DFT results

## monoclinic BaMg₂AsBi in Cm, Cm chemical order, 61% hetero-pairs
PBEsol results
E_form: -0.77 eV atom⁻¹

## monoclinic SrHOCl in C2/m
PBEsol+D3(BJ) results
remark: doubtful: it includes the strain energy of another functional's geometry
E_form: -2.26 eV atom⁻¹

## tetragonal Ru₃CoNi₄ intermetallic in P4/mmm
LDA results
remark: doubtful: it includes the strain energy of another functional's geometry
E_form: 0.15 eV atom⁻¹

## CoGe2 in I4/mmm
PBEsol results
E_form: 0.11 eV atom⁻¹